First-principles data

AlGa2BN2P2 (Pm) by r²SCAN => D_calc 4.106 g/cm^3, avg. NN distance r_NN 1.863 Å, length of lattice vector a 5.567 Å, b lattice parameter 3.340 Å, unit-cell parameter c 5.811 Å, lattice parameter β (conventional cell) 90.73 deg
Ga3B3AsSb5 (Cm) by LDA => D_calc 5.979 g/cm^3, avg. NN distance r_NN 2.287 Å, length of lattice vector a 20.27 Å, b lattice parameter 3.909 Å, unit-cell parameter c 6.866 Å, lattice parameter β (conventional cell) 109.1 deg